Simulation summary

| Compound | Case | Theory | Result | expt. |
|---|---|---|---|---|
| wurtzite ZnO | (10-10) surface plane, 14.0 Å film | PBEsol | mean distance to the nearest neighbour 1.926 Å; distance between the film's outermost nuclei 12.12 Å; shortest distance between two atoms 1.841 Å | - |
| cubic InN | (110) surface plane, 3.6 Å film | PBE | calculated smallest direct gap 1.211 eV | bulk InN (zincblende, F-43m): band gap 0.61 eV (direct) |